| crystal | space group | case | theory | density of states within about 0.4 eV of the Fermi level [states/eV per atom] |
|---|---|---|---|---|
| orthorhombic Ca<sub>2</sub>Co<sub>4</sub>B<sub>4</sub>ON | #65 | -1.2% uniaxial strain along [100] | DFT (LDA) | 0.532 |